Simulation summary

Task: estimate the HSE06 result for an O vacancy with added 2 Cl near the interface of amorphous HfO2 on amorphous In2O3 (0.6 Å into the amorphous In2O3 from interface 1) (remark: one site in one model; a lower structure may be missing; includes a wider rearrangement of the stack; not checked against measurements).
Answer: E_bind(2 Cl) referenced to free atoms, positive for binding, at EF = EC of a-In2O3 3.24 eV

Q: What does r2SCAN give for Ge substituting for In at the (110) antiphase boundary in As1 In1 (space group F-43m) (after shear displacement parallel to the boundary plane, starting from the ideal structure, defect charge q = +1)?
A: The Bader charge on Ge at the site closest to the fault plane is 0.28 e, the distance between germanium and its closest atom, for Ge on the site nearest the fault plane is 2.48 Å, the Bader charge of Ge far from the fault is 0.54 e and the shortest bond length of Ge in the bulk-like region away from the fault is 2.486 Å.

Q: What does HSE06 give for Zn on Mo's site in free-standing monolayer 2H-MoSe2 (remark: the spin is unsure; such sites, shapes and spins missed their lab check)?
A: The total spin moment, charge state +1 is 1 Bohr magnetons and the total spin moment, charge state 0 is 2 Bohr magnetons.

Q: What does ωB97M-V/SMD//B3LYP-D4 give for the InCl2(H2O)-PH2 + Br2 reaction in water (In–P bond oxidation, cluster model of InP) (microsolvated by 3 additional H2O, c(etchant) = 1 mol/L, oxidation in multiple steps) (remark: this method missed its lab check; includes the metal's uptake of water; the metal may hold too few waters)?
A: The electronic energy of the reactant complex relative to the isolated reactants is -50.9 kJ mol⁻¹, the electronic energy of the intermediate relative to the separated reactants (with the bond whole and no new group other than water on the metal after the oxidant has split) is -246.2 kJ/mol and the electronic energy of the post-reactive complex measured from the reactants at infinite separation is -301.5 kJ mol⁻¹.

Task: estimate the PW6B95-D3(BJ)//ωB97X-D3(BJ) result for the gas-phase reaction MoO2Br2 + SiF(OSiH3)3 → MoO2BrF + SiBr(OSiH3)3 (second reactant: a molecular model of a fluoride; surface modeled: silica) (remark: not checked against measurements).
Answer: enthalpy of activation at 298 K (singlet pathway, from separated reactants) 96.8 kJ mol⁻¹

Q: What does r2SCAN give for an In atom (bonded to 5 O and 1 H; to 6 O without the defect; 2.08 Å from the defect) at an O vacancy holding one H (charge -1; as H on metal; the missing O was bonded to 1 In and 2 Ga; nearest metals Ga at 1.9 Å, Ga at 2.1 Å, In at 2.2 Å, In at 3.5 Å and Ga at 3.7 Å) in amorphous In-Ga oxide (In:Ga = 1:1) (remark: not checked against measurements; a learned potential made the glass; metals trap two of the electrons, and in HSE06 such forms are almost never as stable as charge +1; without the cell's charged background, about 0.2 eV higher per unit of positive charge; with the core hole its sign may differ)?
A: The initial-state indium 1s core-electron binding energy minus its mean value in the film without defects is -0.14 eV and the initial-state ΔBE(In 1s) vs. the same atom without the defect is 0.18 eV.

Q: What does r2SCAN give for an extra lithium atom in amorphous SiOₓ where x = 1.75 (charge: +1, configurational average over supercells) (remark: the glass is a bond-switching model)?
A: The total magnetic moment in the initial state of migration is 0 Bohr magnetons, the minimum Li–neighbour separation at the beginning of the migration path is 1.96 Å and the strain energy of the amorphous host at the initial state of the hop is 0.50 eV.

Task: estimate the HSE06 on r²SCAN geometries result for a Ga atom (bonded to 4 O; 3.51 Å from the defect) at interstitial H (charge -1; as H on metal; nearest metals Zn at 1.7 Å, Zn at 1.7 Å, Zn at 2.6 Å, Ga at 2.6 Å and Zn at 3.4 Å) in gallium zinc oxide (amorphous, 1 Ga per 2 Zn) (remark: such values missed their lab check; a learned potential made the glass; usually not the lowest form at this charge).
Answer: NQCC C_Q for Ga-71 -13.2 MHz